Calculated properties

compound & space group & functional & remark & energy difference ΔE with respect to the Cmmm phase [meV atom⁻¹] \\
\hline
ZnPd$_{4}$La & F$\bar{4}$3m & SCAN & doubtful: it includes the strain energy of another functional's geometry & 131.5 \\
Co$_{5}$Cr & P4/mmm & LDA & doubtful: it includes the strain energy of another functional's geometry & 33.11 \\
Mg5Y & P4/mmm & MEAM (force field) & doubtful: it relaxed to a cell whose proportions differ from the given one's by over 8% & 22.36 \\